First-principles data

According to ωB97X-D3(BJ), the transition state of the gas-phase silylation Rh(hfac)(CO)2 + SiH4 → Rh(SiH3)(CO)2 + Hhfac (singlet path; Hhfac: hexafluoroacetylacetone (enol), hfac: hexafluoroacetylacetonate) has a breaking rhodium–oxygen bond distance of 2.04 angstrom, a MBO of the breaking Rh–O bond of 0.42, a breaking hydrogen–silicon bond distance of 2.53 angstrom, a MBO of the breaking H–Si bond of 0.04, a Rh-Si distance (forming bond) of 2.34 angstrom and a Mayer bond order (MBO) of the Rh–Si bond being formed of 0.90. According to ωB97X-D3(BJ), the gas-phase protolysis Rh(acac)(cod) + N2H4 → Rh(NH2NH)(cod) + Hacac (Hacac: acetylacetone (enol), acac: acetylacetonate, cod: 1,5-cyclooctadiene) has a first reactant's reacting Rh–O bond length of 2.05 angstrom, a Mayer bond order of the reacting Rh-O bond in the first reactant of 0.70, a q(Rh) (Hirshfeld, reactant 1) of 0.34 e, a H–N bond length (reacting bond, second reactant) of 1.02 angstrom and a MBO of the reacting H–N bond in reactant 2 of 0.99. According to ωB97X-D3(BJ), the transition state of the gas-phase protolysis Rh(acac)3 + CH3OH → Rh(CH3O)(acac)2 + Hacac (singlet path; Hacac: acetylacetone (enol), acac: acetylacetonate) has a breaking rhodium–oxygen bond distance of 2.11 angstrom, a MBO of the breaking Rh–O bond of 0.26, a breaking hydrogen–oxygen bond distance of 2.60 angstrom, a MBO of the breaking H–O bond of 0.00, a Rh-O distance (forming bond) of 1.95 angstrom and a Mayer bond order (MBO) of the Rh–O bond being formed of 0.83. At the ωB97X-D3(BJ) level, gaseous Rh(acac)(cod) (name: (acetylacetonato)(1,5-cyclooctadiene)rhodium) shows a central atom–ligand distance d(Rh–O) of 2.050 angstrom, a length of the shortest bond between central Rh and ligand C of 2.090 angstrom, a longest center-to-ligand Rh–C distance of 2.106 angstrom, an O–Rh–O angle of 91 degrees and a O-Rh-cod angle of 135 degrees. According to ωB97X-D3(BJ), an intermediate of the gas-phase silylation Rh(C2H4)2(acac) + SiH4 → Rh(C2H4)2(SiH3) + Hacac (singlet, whose only reacting bonds are the old Rh-O and the new Rh-Si; Hacac: acetylacetone (enol), acac: acetylacetonate) has a r_Rh–O (bond cleaved in the reaction) of 2.05 angstrom, a Mayer bond order for the rhodium–oxygen bond that undergoes cleavage in the reaction of 0.76, a r_H–Si (bond cleaved in the reaction) of 2.45 angstrom, a Mayer bond order for the hydrogen–silicon bond that undergoes cleavage in the reaction of 0.09, a r_Rh–Si (bond formed during the reaction) of 2.31 angstrom and a Rh-Si Mayer bond order (bond formed by the reaction) of 0.95. According to ωB97X-D3(BJ), gaseous Rh(O)H⁻ (doublet, anion of: hydridooxorhodium) (remark: a ground state's spin is unsure) has a Rh–O distance of 1.711 angstrom, a Rh–H distance of 1.598 angstrom and a θ_H-Rh-O of 116 degrees. At the ωB97X-D3(BJ) level, the gas-phase ligand exchange Rh(hfac)(CO)2 + AlH3 → RhH(CO)2 + AlH2(hfac) (hfac: hexafluoroacetylacetonate) shows a first reactant's reacting Rh–O bond length of 2.05 angstrom, a Mayer bond order of the reacting Rh-O bond in the first reactant of 0.74, a q(Rh) (Hirshfeld, reactant 1) of 0.25 e, an Al–H bond length (reacting bond, second reactant) of 1.59 angstrom, a MBO of the reacting Al–H bond in reactant 2 of 0.95 and a Hirshfeld atomic charge q(Al) in the second reactant of 0.49 e. At the ωB97X-D3(BJ) level, gaseous RhOI2⁺ (triplet, rearranged, cation of: diiodooxorhodium) shows a Rh–O distance of 1.663 angstrom and a shortest Rh–I interatomic distance of 2.651 angstrom.